First-principles data

* WMo2Se6 (space group P-6m2), +3% biaxial strain in the (0001) plane: PET-OMAD-S+D3(BJ) (machine-learned potential) strain energy 24.02 meV atom⁻¹, mean in-plane normal stress in the tension-positive convention 6.341 GPa
* TaAg₈ (space group No. 139), +1.6% biaxial strain parallel to (001), zero out-of-plane strain: PET-OMat-S (machine-learned potential) strain energy 5.342 meV atom⁻¹, mean in-plane normal stress in the tension-positive convention 2.866 GPa
* MnFe₃ (space group No. 166), uniaxial [0001] strain of +1.2%: PET-OMat-S (machine-learned potential) strain energy 1.315 meV atom⁻¹, σ (uniaxial, tension positive) 2.989 GPa
* Pb₄SnS₃Se₂ (space group No. 139), uniaxial [110] strain of +1%: PET-MAD-S 1.6 (machine-learned potential) strain energy 0.906 meV atom⁻¹, σ (uniaxial, tension positive) 1.074 GPa
* Sc₅PSe₄ (space group No. 87), uniaxial [100] strain of +1.6%, laterally clamped: MACE-MPA-0 (machine-learned potential) strain energy 2.092 meV atom⁻¹, σ (uniaxial, tension positive) 1.983 GPa
* Mg₂PdO₃ (space group No. 71), under +2.25% shear between [100] and [010]: MACE-MPA-0 (machine-learned potential) strain energy 1.123 meV atom⁻¹, σ_shear 1.552 GPa
* sodium metathioantimonite (space group No. 12), ε_biax = +3% in the (001) plane: PBEsol (remark: doubtful) strain energy 11.48 meV atom⁻¹
* Ga₂PAs (space group No. 8), ε_biax = +1% in the (010) plane: PBEsol strain energy 2.204 meV atom⁻¹, mean in-plane normal stress in the tension-positive convention 1.637 GPa
* CaAgTeF (space group P4/nmm), +1% uniaxial strain along [001]: PET-MAD-S 1.6 (machine-learned potential) strain energy 0.319 meV atom⁻¹, σ (uniaxial, tension positive) 0.488 GPa
* C₇H₆ClN₃O₄S₂ (space group No. 1), ε_biax = +1% in the (001) plane: r²SCAN+D3(BJ)-ATM strain energy 0.167 meV atom⁻¹, mean in-plane normal stress in the tension-positive convention 0.215 GPa
* ScBiS3 (space group R3c), +2% biaxial strain in the (0001) plane, other dimensions held: PET-OMAD-S (machine-learned potential) strain energy 8.061 meV atom⁻¹, mean in-plane normal stress in the tension-positive convention 2.634 GPa
* Cs₄Ag₂PAs (space group No. 38), +1.6% biaxial strain parallel to (100), zero out-of-plane strain: PET-MAD-S 1.6 (machine-learned potential) strain energy 2.358 meV atom⁻¹, mean in-plane normal stress in the tension-positive convention 0.633 GPa
* Ag₃PSe₄ (space group No. 31), +3% biaxial strain parallel to (001), zero out-of-plane strain: PBEsol strain energy 14.01 meV atom⁻¹, mean in-plane normal stress in the tension-positive convention 3.028 GPa
* orthorhombic tridymite (SiO2) (space group C2221), +1% uniaxial strain along [100]: PET-OMat-S (machine-learned potential) strain energy 0.324 meV atom⁻¹, σ (uniaxial, tension positive) 0.665 GPa
* Ru2GeSi (space group P21), +2.4% biaxial strain in the (010) plane, other dimensions held: PBEsol strain energy 20.34 meV atom⁻¹, mean in-plane normal stress in the tension-positive convention 9.620 GPa
* TaTiMoPd (space group P4mm), +1.5% shear strain between [100] and [001]: PET-MAD-S 1.6 (machine-learned potential) strain energy 0.796 meV atom⁻¹, σ_shear 0.965 GPa
* ilmenite cadmium metastannate, uniaxial [11-20] strain of +2%: r2SCAN strain energy 2.916 meV atom⁻¹, σ (uniaxial, tension positive) 3.647 GPa
* NbNi2 (space group P63/mmc), -1% biaxial strain in the (0001) plane: CHGNet 0.3.0 (machine-learned potential) strain energy 1.392 meV atom⁻¹, mean in-plane normal stress in the tension-positive convention -1.576 GPa
* Pb₅S₂SeTe₂ (space group No. 107), ε_biax = +2.4% in the (110) plane: LAK strain energy 8.633 meV atom⁻¹, mean in-plane normal stress in the tension-positive convention 1.611 GPa
* CdHg₃S₄ (space group No. 215), ε_biax = -1.5% in the (110) plane: r2SCAN strain energy 3.057 meV atom⁻¹, mean in-plane normal stress in the tension-positive convention -1.183 GPa
* Pb₃Cd₂S₃Te₂ (space group No. 160), uniaxial [1-100] strain of +3%: PET-MAD-S 1.6 (machine-learned potential) strain energy 1.118 meV atom⁻¹, σ (uniaxial, tension positive) -0.318 GPa
* UCo2Ni2Sn (space group Imm2), +1.2% biaxial strain in the (100) plane: PBEsol strain energy 2.999 meV atom⁻¹, mean in-plane normal stress in the tension-positive convention 2.909 GPa
* FeCo₃Ni₃ (space group No. 176), ε_biax = -3.6% in the (0001) plane: EAM (force field) strain energy 37.78 meV atom⁻¹, mean in-plane normal stress in the tension-positive convention -16.64 GPa
* C₁₈H₁₀Cl₂O₂S₂ (space group No. 2), uniaxial [100] strain of -0.75%: r²SCAN+D3(BJ) strain energy 0.065 meV atom⁻¹, σ (uniaxial, tension positive) -0.116 GPa